Compound; Symmetry; Case; Method; Direction-averaged hole mass mh (harmonic mean) [mₑ]
MgHCl; P63/mmc; +2.25% biaxial strain in the (11-20) plane, other dimensions held; GLLB-SC; 1.125